bare θ-TaN(0001), ending in Ta, surface Ta atom (bonded to 3 N, and to Cl of the adsorbate; level with the adsorbate-free surface's top heavy atom; one of 6 alike) beside reacted MoCl5 (split into Cl2Mo (on Ta) and 3 × Cl (on Ta)), adsorption density 1.12 nm⁻² | r2SCAN ΔSCF on r2SCAN+rVV10 geometries (remark: its lab check passed, but had no case like this; the surface is metastable, as it has a lower form; its calibration, in a metal, may not carry over; other products may be lower) | Ta 4f7/2 BE (vs. EF, one-point calibration to experiment) 22.94 eV
α-cristobalite SiO2(101) with 4.9 single silanols per nm², Ta atom (in C6H18N3Ta; bonded to 3 N, and to O of the surface) of the adsorbed product of the step O-Ta(NMe2)4* + H → O-Ta(NMe2)3* + HNMe2 (earlier: Ta(NMe2)5 binds at O-H and loses NMe2 as HNMe2), coverage 0.61 per nm² | r2SCAN ΔSCF on r2SCAN+rVV10 geometries (remark: its lab check passed, but had no case like this; its calibration, in a metal, may not carry over; the product may have lower forms; about the mean of a spin-split line; less sure for a transition metal in a compound) | binding energy Eb of the tantalum 4f7/2 level with respect to the vacuum level of the surface without adsorbates (calibrated to one measured line) 29.70 eV
clean (110) surface of tantalum, surface Ta atom (bonded to 10 Ta, and to 2 C and 2 O of the adsorbate; level with the adsorbate-free surface's top heavy atom; one of 2 alike) beside intact adsorbed Mo(CO)6, adsorption density 0.81 nm⁻² | PBEsol ΔSCF on r2SCAN+rVV10 geometries (remark: its lab check passed, but had no case like this) | Ta 4f7/2 BE (vs. EF, one-point calibration to experiment) 22.32 eV | XPS chemical shift of Ta 4f7/2 from the substrate component 0.75 eV